DFT results

Q: What does PBEsol on rescaled r²SCAN geometries give for an isolated 1.27 nm thick (111) slab of cubic cobalt monosilicide (CoSi) (P213) (20-atomic-layer slab, asymmetrically terminated, top ending in Co and truncated 0.71 Å above the next Si layer, 300 K, J ∥ [10-1]) (remark: not checked against measurements; functionals differ widely on its moments)?
A: The ballistic conductance per width is 3.35 G₀/nm, the ballistic conductance per cross-sectional area is 0.205 ×10¹⁵ S/m², the ratio to the bulk's ballistic conductance per area is 2.70, the ratio to the bulk's conductivity (at the same constant relaxation time) is 1.63 and the share of the ballistic conductance in the majority spin channel is 38 %.

Q: What does PBEsol on rescaled r²SCAN geometries give for an isolated 1.14 nm thick (001) slab of tetragonal tantalum phosphide (TaP) (I41md) (8 atomic planes, different top and bottom terminations (top: Ta), 300 K, current flow in the better-conducting in-plane ⟨100⟩ direction) (remark: not checked against measurements; functionals differ widely on its moments)?
A: The ballistic conductance per width is 10.3 G₀/nm, the ballistic conductance per cross-sectional area is 0.703 ×10¹⁵ S/m², the ratio to the bulk's ballistic conductance per area is 13.8 and the ratio to the bulk's conductivity (at the same constant relaxation time) is 8.84.

Q: What does PBEsol on rescaled r²SCAN geometries give for an isolated 1.75 nm thick (0001) slab of hexagonal molybdenum phosphide (MoP) (P-6m2) (thickness 11 atomic layers, two P-terminated surfaces, T = 300 K, I ∥ [1-100]) (remark: not checked against measurements)?
A: The ballistic conductance per width (Fermi level shifted by -0.2 eV) is 9.06 G₀/nm, the ballistic conductance per width (Fermi level shifted by -0.1 eV) is 9.72 G₀/nm, the ballistic conductance per width (Fermi level shifted by +0.1 eV) is 14.0 G₀/nm and the ballistic conductance per width (Fermi level shifted by +0.2 eV) is 12.8 G₀/nm.

Task: estimate the r2SCAN result for a free-standing 1.9 nm thick (110) film of RuAl (Pm-3m) (9 atomic layers, with 7.9 H atoms/nm² adsorbed in an ordered layer on the top face, 300 K, current along [001]) (remark: not checked against measurements; a slightly lower magnetic state may exist).
Answer: ballistic conductance per width 27.5 G₀/nm, ballistic conductance per cross-sectional area 1.12 ×10¹⁵ S/m², ratio to the bulk's ballistic conductance per area 0.885 and ratio to the bulk's conductivity (at the same constant relaxation time) 0.703

Task: estimate the r2SCAN result for an isolated 0.52 nm thick (100) slab of tetragonal niobium arsenide (NbAs) (I41md) (thickness 3 ML, temperature 300 K, current direction [010]) (remark: not checked against measurements; magnetic here, unlike the bulk, perhaps spuriously).
Answer: ballistic conductance per width 2.44 G₀/nm, ballistic conductance per cross-sectional area 0.363 ×10¹⁵ S/m², ratio to the bulk's ballistic conductance per area 7.20, ratio to the bulk's conductivity (at the same constant relaxation time) 3.42 and share of the ballistic conductance in the majority spin channel 52 %

Q: What does r2SCAN give for an isolated 0.61 nm thick (111) slab of cubic cobalt disilicide (CoSi2) (Fm-3m) (6-atomic-layer slab, both surfaces Si-terminated, unrelaxed spacing of 0.77 Å to the subsurface Co layer, ordered H adlayer (8.2 atoms/nm²) on the top surface, T = 300 K, transport along [10-1]) (remark: not checked against measurements)?
A: The ballistic conductance per width is 4.31 G₀/nm, the ballistic conductance per cross-sectional area is 0.545 ×10¹⁵ S/m², the ratio to the bulk's ballistic conductance per area is 0.682, the ratio to the bulk's conductivity (at the same constant relaxation time) is 0.732 and the ratio to the clean film's ballistic conductance (along the same crystal direction) is 0.513.

Task: estimate the RPBE on rescaled r²SCAN geometries result for an isolated 0.64 nm thick (001) slab of orthorhombic titanium disilicide (TiSi2) (Fddd) (lattice parameters ordered a < b < c, thickness 3 atomic layers, top face covered with an ordered layer of adsorbed fluorine at 5.1 atoms/nm², [100] transport at 300 K) (remark: not checked against measurements; functionals differ widely on its moments).
Answer: ballistic conductance per width 3.67 G₀/nm, ballistic conductance per cross-sectional area 0.440 ×10¹⁵ S/m², ratio to the bulk's ballistic conductance per area 0.666, ratio to the bulk's conductivity (at the same constant relaxation time) 0.335 and ratio to the clean film's ballistic conductance (along the same crystal direction) 0.709

Q: What does PBEsol on rescaled r²SCAN geometries give for a free-standing 0.72 nm thick (100) film of NiAl (Pm-3m) (5 atomic layers, both faces Al-terminated, with 6.1 Cl atoms/nm² adsorbed in an ordered layer on the top face, 300 K, current along [011]) (remark: not checked against measurements)?
A: The ballistic conductance per width is 7.92 G₀/nm, the ballistic conductance per cross-sectional area is 0.858 ×10¹⁵ S/m², the ratio to the bulk's ballistic conductance per area is 0.832 and the ratio to the bulk's conductivity (at the same constant relaxation time) is 0.870.

Q: What does RPBE on rescaled r²SCAN geometries give for a free-standing 0.63 nm thick (100) film of W (Im-3m) (4 atomic layers, 300 K, current along [011]) (remark: not checked against measurements; functionals differ widely on its moments)?
A: The ballistic conductance per width (Fermi level shifted by -0.2 eV) is 8.85 G₀/nm, the ballistic conductance per width (Fermi level shifted by -0.1 eV) is 8.21 G₀/nm, the ballistic conductance per width (Fermi level shifted by +0.1 eV) is 7.55 G₀/nm and the ballistic conductance per width (Fermi level shifted by +0.2 eV) is 7.22 G₀/nm.

Task: estimate the RPBE on rescaled r²SCAN geometries result for an isolated 1.14 nm thick (110) slab of cubic copper (Cu) (Fm-3m) (thickness 9 ML, temperature 300 K, current direction [1-10]) (remark: not checked against measurements).
Answer: ballistic conductance per width 17.2 G₀/nm, ballistic conductance per cross-sectional area 1.14 ×10¹⁵ S/m², ratio to the bulk's ballistic conductance per area 1.02 and ratio to the bulk's conductivity (at the same constant relaxation time) 1.02

Q: What does PBEsol on rescaled r²SCAN geometries give for an isolated 1.1 nm thick (100) slab of cubic molybdenum (Mo) (Im-3m) (7 atomic planes, ordered array of 10.1 H adatoms per nm² on the upper surface, at 300 K, current flow in the [001] direction) (remark: not checked against measurements)?
A: The ballistic conductance per width (Fermi level shifted by -0.2 eV) is 11.6 G₀/nm, the ballistic conductance per width (Fermi level shifted by -0.1 eV) is 12.5 G₀/nm, the ballistic conductance per width (Fermi level shifted by +0.1 eV) is 13.1 G₀/nm and the ballistic conductance per width (Fermi level shifted by +0.2 eV) is 12.4 G₀/nm.

Task: estimate the r2SCAN result for an isolated 0.64 nm thick (0001) slab of hexagonal ruthenium (Ru) (P63/mmc) (3 atomic planes, ordered array of 7.9 H adatoms per nm² on the upper surface, at 300 K, current flow in the [1-100] direction) (remark: not checked against measurements).
Answer: ballistic conductance per width 12.5 G₀/nm, ballistic conductance per cross-sectional area 1.51 ×10¹⁵ S/m², ratio to the bulk's ballistic conductance per area 1.08, ratio to the bulk's conductivity (at the same constant relaxation time) 0.845 and ratio to the clean film's ballistic conductance (along the same crystal direction) 0.950

Q: What does r2SCAN give for an isolated 2.22 nm thick (111) slab of cubic iridium (Ir) (Fm-3m) (thickness 10 ML, temperature 300 K, current direction [1-21]) (remark: not checked against measurements)?
A: The ballistic conductance per width is 50.2 G₀/nm, the ballistic conductance per cross-sectional area is 1.75 ×10¹⁵ S/m², the ratio to the bulk's ballistic conductance per area is 0.879 and the ratio to the bulk's conductivity (at the same constant relaxation time) is 0.736.

Task: estimate the PBEsol on rescaled r²SCAN geometries result for an isolated 0.91 nm thick (010) slab of orthorhombic titanium monosilicide (TiSi) (Pnma) (thickness 5 ML, temperature 300 K, current direction [001]) (remark: not checked against measurements; very sensitive to the Fermi level).
Answer: ballistic conductance per width (Fermi level shifted by -0.2 eV) 3.44 G₀/nm, ballistic conductance per width (Fermi level shifted by -0.1 eV) 2.97 G₀/nm, ballistic conductance per width (Fermi level shifted by +0.1 eV) 4.83 G₀/nm and ballistic conductance per width (Fermi level shifted by +0.2 eV) 6.39 G₀/nm

Task: estimate the RPBE on rescaled r²SCAN geometries result for an isolated 1.82 nm thick (100) slab of cubic tantalum (Ta) (Im-3m) (thickness 11 ML, temperature 300 K, current direction [001]) (remark: not checked against measurements).
Answer: ballistic conductance per width (Fermi level shifted by -0.2 eV) 33.7 G₀/nm, ballistic conductance per width (Fermi level shifted by -0.1 eV) 32.7 G₀/nm, ballistic conductance per width (Fermi level shifted by +0.1 eV) 24.2 G₀/nm and ballistic conductance per width (Fermi level shifted by +0.2 eV) 22.1 G₀/nm

Q: What does PBEsol on rescaled r²SCAN geometries give for a free-standing 1.9 nm thick (10-10) film of Os (P63/mmc) (16 atomic layers, both faces Os-terminated and cut 0.79 Å above the next layer, 300 K, current along [0001]) (remark: not checked against measurements; functionals differ widely on its moments)?
A: The ballistic conductance per width is 22.9 G₀/nm, the ballistic conductance per cross-sectional area is 0.938 ×10¹⁵ S/m², the ratio to the bulk's ballistic conductance per area is 0.649 and the ratio to the bulk's conductivity (at the same constant relaxation time) is 0.450.

Task: estimate the RPBE on rescaled r²SCAN geometries result for a free-standing 1.86 nm thick (111) film of NiSi2 (Fm-3m) (18 atomic layers, both faces Si-terminated and cut 0.78 Å above the next Ni layer, 300 K, current along [1-21]) (remark: not checked against measurements).
Answer: ballistic conductance per width (Fermi level shifted by -0.2 eV) 11.0 G₀/nm, ballistic conductance per width (Fermi level shifted by -0.1 eV) 12.2 G₀/nm, ballistic conductance per width (Fermi level shifted by +0.1 eV) 13.4 G₀/nm and ballistic conductance per width (Fermi level shifted by +0.2 eV) 13.8 G₀/nm

Q: What does r2SCAN give for an isolated 0.77 nm thick (100) slab of orthorhombic nickel monosilicide (NiSi) (Pnma) (12-atomic-layer slab, both surfaces Si-terminated, unrelaxed spacing of 0.87 Å to the subsurface Ni layer, ordered O adlayer (5.4 atoms/nm²) on the top surface, T = 300 K, transport along [001]) (remark: not checked against measurements)?
A: The ballistic conductance per width is 3.32 G₀/nm, the ballistic conductance per cross-sectional area is 0.335 ×10¹⁵ S/m², the ratio to the bulk's ballistic conductance per area is 0.666, the ratio to the bulk's conductivity (at the same constant relaxation time) is 0.326 and the ratio to the clean film's ballistic conductance (along the same crystal direction) is 0.837.

Q: What does RPBE on rescaled PBEsol geometries give for an isolated 1.06 nm thick (10-10) slab of hexagonal cobalt (Co) (P63/mmc) (10 atomic layers, both surfaces Co-terminated and cleaved 0.71 Å above the next layer, T = 300 K, transport along [0001]) (remark: not checked against measurements)?
A: The ballistic conductance per width (Fermi level shifted by -0.2 eV) is 13.7 G₀/nm, the ballistic conductance per width (Fermi level shifted by -0.1 eV) is 13.6 G₀/nm, the ballistic conductance per width (Fermi level shifted by +0.1 eV) is 14.7 G₀/nm and the ballistic conductance per width (Fermi level shifted by +0.2 eV) is 15.0 G₀/nm.

Q: What does RPBE on rescaled r²SCAN geometries give for an isolated 1.76 nm thick (11-20) slab of hexagonal tantalum nitride (TaN) (P-6m2) (thickness 12 ML, temperature 300 K, current direction [0001]) (remark: not checked against measurements)?
A: The ballistic conductance per width is 5.76 G₀/nm, the ballistic conductance per cross-sectional area is 0.251 ×10¹⁵ S/m², the ratio to the bulk's ballistic conductance per area is 8.97, the ratio to the bulk's conductivity (at the same constant relaxation time) is 8.79 and the share of the ballistic conductance in the majority spin channel is 57 %.

Q: What does PBEsol + non-self-consistent spin-orbit coupling on rescaled r²SCAN geometries give for a free-standing 0.62 nm thick (100) film of Ag (Fm-3m) (3 atomic layers, 300 K, current along [001]) (remark: not checked against measurements)?
A: The ballistic conductance per width (Fermi level shifted by -0.2 eV) is 6.65 G₀/nm, the ballistic conductance per width (Fermi level shifted by -0.1 eV) is 6.88 G₀/nm, the ballistic conductance per width (Fermi level shifted by +0.1 eV) is 7.49 G₀/nm and the ballistic conductance per width (Fermi level shifted by +0.2 eV) is 7.57 G₀/nm.

Task: estimate the PBEsol + non-self-consistent spin-orbit coupling on rescaled r²SCAN geometries result for an isolated 2.35 nm thick (110) slab of cubic niobium (Nb) (Im-3m) (thickness 10 ML, temperature 300 K, current direction [1-1-1]) (remark: not checked against measurements).
Answer: ballistic conductance per width 44.5 G₀/nm, ballistic conductance per cross-sectional area 1.48 ×10¹⁵ S/m², ratio to the bulk's ballistic conductance per area 0.774 and ratio to the bulk's conductivity (at the same constant relaxation time) 0.636

Q: What does RPBE on rescaled PBEsol geometries give for an isolated 1.4 nm thick (110) slab of cubic cobalt aluminide (CoAl) (Pm-3m) (thickness 7 ML, temperature 300 K, current direction [1-10]) (remark: not checked against measurements)?
A: The ballistic conductance per width is 6.90 G₀/nm, the ballistic conductance per cross-sectional area is 0.376 ×10¹⁵ S/m², the ratio to the bulk's ballistic conductance per area is 0.898 and the ratio to the bulk's conductivity (at the same constant relaxation time) is 0.765.

Q: What does r2SCAN give for an isolated 0.31 nm thick (010) slab of orthorhombic rhodium silicide (RhSi) (Pnma) (thickness 2 ML, temperature 300 K, current direction [001]) (remark: not checked against measurements; very sensitive to the Fermi level)?
A: The ballistic conductance per width is 1.89 G₀/nm, the ballistic conductance per cross-sectional area is 0.473 ×10¹⁵ S/m², the ratio to the bulk's ballistic conductance per area is 1.98 and the ratio to the bulk's conductivity (at the same constant relaxation time) is 1.92.

Q: What does PBEsol on rescaled r²SCAN geometries give for a free-standing 3.05 nm thick (001) film of TiAl (P4/mmm) (indices of the four-atom cell, 15 atomic layers, both faces Al-terminated, 300 K, current along [1-10]) (remark: not checked against measurements)?
A: The ballistic conductance per width is 29.5 G₀/nm, the ballistic conductance per cross-sectional area is 0.754 ×10¹⁵ S/m², the ratio to the bulk's ballistic conductance per area is 0.849 and the ratio to the bulk's conductivity (at the same constant relaxation time) is 0.757.

Q: What does PBEsol + non-self-consistent spin-orbit coupling on rescaled r²SCAN geometries give for an isolated 1.22 nm thick (100) slab of cubic PtAl (P213) (10 atomic layers, both surfaces Al/Pt-terminated and cut 0.92 Å above the next Al/Pt plane, T = 300 K, transport along the higher-conductivity in-plane <100> direction) (remark: not checked against measurements)?
A: The ballistic conductance per width is 4.65 G₀/nm, the ballistic conductance per cross-sectional area is 0.296 ×10¹⁵ S/m², the ratio to the bulk's ballistic conductance per area is 1.50 and the ratio to the bulk's conductivity (at the same constant relaxation time) is 1.41.

Q: What does r2SCAN give for an isolated 2.96 nm thick (100) slab of cubic titanium nitride (TiN) (Fm-3m) (thickness 14 ML, temperature 300 K, current direction [011]) (remark: not checked against measurements)?
A: The ballistic conductance per width (Fermi level shifted by -0.2 eV) is 42.8 G₀/nm, the ballistic conductance per width (Fermi level shifted by -0.1 eV) is 43.8 G₀/nm, the ballistic conductance per width (Fermi level shifted by +0.1 eV) is 47.4 G₀/nm and the ballistic conductance per width (Fermi level shifted by +0.2 eV) is 49.2 G₀/nm.

Task: estimate the PBEsol on rescaled r²SCAN geometries result for an isolated 3.07 nm thick (111) slab of cubic scandium trialuminide (Al3Sc) (Pm-3m) (13 atomic planes, ordered array of 3.5 H adatoms per nm² on the upper surface, at 300 K, current flow in the [1-21] direction) (remark: not checked against measurements).
Answer: ballistic conductance per width 14.3 G₀/nm, ballistic conductance per cross-sectional area 0.362 ×10¹⁵ S/m², ratio to the bulk's ballistic conductance per area 0.638, ratio to the bulk's conductivity (at the same constant relaxation time) 0.447 and ratio to the clean film's ballistic conductance (along the same crystal direction) 0.980

Q: What does RPBE on rescaled r²SCAN geometries give for an isolated 1.15 nm thick (111) slab of cubic aluminum (Al) (Fm-3m) (thickness 5 ML, temperature 300 K, current direction [1-21]) (remark: not checked against measurements)?
A: The ballistic conductance per width (Fermi level shifted by -0.2 eV) is 20.7 G₀/nm, the ballistic conductance per width (Fermi level shifted by -0.1 eV) is 20.8 G₀/nm, the ballistic conductance per width (Fermi level shifted by +0.1 eV) is 20.9 G₀/nm and the ballistic conductance per width (Fermi level shifted by +0.2 eV) is 21.0 G₀/nm.

Q: What does PBEsol + non-self-consistent spin-orbit coupling on rescaled r²SCAN geometries give for an isolated 0.64 nm thick (110) slab of cubic IrAl (Pm-3m) (3 atomic planes, ordered array of 7.9 H adatoms per nm² on the upper surface, at 300 K, current flow in the [001] direction) (remark: not checked against measurements)?
A: The ballistic conductance per width (Fermi level shifted by -0.2 eV) is 7.29 G₀/nm, the ballistic conductance per width (Fermi level shifted by -0.1 eV) is 7.87 G₀/nm, the ballistic conductance per width (Fermi level shifted by +0.1 eV) is 6.63 G₀/nm and the ballistic conductance per width (Fermi level shifted by +0.2 eV) is 6.05 G₀/nm.

Q: What does RPBE on rescaled r²SCAN geometries give for an isolated 0.66 nm thick (111) slab of cubic zirconium nitride (ZrN) (Fm-3m) (thickness 5 atomic layers, two Zr-terminated surfaces, T = 300 K, I ∥ [1-21]) (remark: not checked against measurements)?
A: The ballistic conductance per width is 5.16 G₀/nm, the ballistic conductance per cross-sectional area is 0.600 ×10¹⁵ S/m², the ratio to the bulk's ballistic conductance per area is 0.537, the ratio to the bulk's conductivity (at the same constant relaxation time) is 0.175 and the share of the ballistic conductance in the majority spin channel is 23 %.

Task: estimate the RPBE on rescaled r²SCAN geometries result for an isolated 0.4 nm thick (110) slab of cubic rhodium (Rh) (Fm-3m) (thickness 3 ML, temperature 300 K, current direction [1-10]) (remark: not checked against measurements; functionals differ widely on its moments).
Answer: ballistic conductance per width (Fermi level shifted by -0.2 eV) 9.79 G₀/nm, ballistic conductance per width (Fermi level shifted by -0.1 eV) 9.51 G₀/nm, ballistic conductance per width (Fermi level shifted by +0.1 eV) 10.1 G₀/nm and ballistic conductance per width (Fermi level shifted by +0.2 eV) 11.7 G₀/nm